Computed values

Nb2C in P-3m1, Ge substituting for C, 1 in 9 / DFT (PBEsol) / substitution energy: 3.78 eV
Zr4I4Br3Cl in P1 / DFT-LDA (remark: doubtful: the gap is so narrow that the bands may be inverted) / CBM effective mass: 0.54 mₑ
InK2NaSb2 in Cmce, no. 64, Pb substituting for In, 1 in every 4 substituted / r2SCAN meta-GGA / unit-cell edge length a: 14.22 Å / b: 16.55 Å / c: 7.071 Å / average bond length at the dopant site (4 nearest neighbors): 3.098 Å / volume change per atom: 1.822 %
NbNi4Rh in F-43m, no. 216, Cr substituting for Nb, 1 in every 4 substituted / r2SCAN meta-GGA / N(E) within ~0.4 eV of EF: 1.070 states/eV per atom / spin polarization near the Fermi level: -24.42 % / total magnetic moment per cell: 10.42 μB / highest spin magnetic moment among all atomic sites: 3.131 μB